First-principles data

a-InGaZnO₄ (low density, 5.24 g/cc), In atom (bonded to 5 O at 2.07 to 2.35 Å), non-defective cell, melt-quench realization 3
functional: r2SCAN with semicore states
remark: such values missed their lab check, which had only other elements; a learned potential made the glass
indium-115 quadrupolar coupling C_Q: -219 MHz